With RPBE on rescaled r²SCAN geometries, we obtain for a free-standing [100] nanowire (d = 1.02 nm) of NbAs (niobium arsenide) (No. 109) (modeled as a periodic Nb8As8 cell of 16 atoms) (remark: not checked against measurements; partly reconstructed from the ideal cut) an energy per atom relative to the bulk crystal at 0 K of 0.705 eV atom⁻¹ and an energy relative to bulk, normalised to the nominal surface area (T = 0 K) of 1.60 J m-2. With PBEsol on rescaled r²SCAN geometries, we obtain for a freestanding (0001) thin film (t = 2.39 nm) of MoP (molybdenum phosphide) (No. 187) (15 atomic planes, top and bottom surfaces terminated by molybdenum) (remark: not checked against measurements) an excess energy with respect to bulk at 0 K with metallic molybdenum as the reference for surplus atoms of 0.260 eV atom⁻¹ and a surface energy per nominal area at 0 K (excess atoms referenced to Mo metal) of 3.49 J m-2.